Calculated properties

| Compound | Space group | Method | Result |
|---|---|---|---|
| ZnZr(BO3)2 | R-3 | DFT (r2SCAN) | volume 9.9 Å³/atom |
| GaTeI | Pmn2_1 | r2SCAN+rVV10, averaged at 300 K | mean hole mass 0.78 mₑ |
| MgPd2Sn | Fm-3m | DFT (PBE) | net moment 0.00 μB/atom |
| Rb2Po2O5 | Ima2 | DFT (r2SCAN) | volume 20.7 Å³/atom |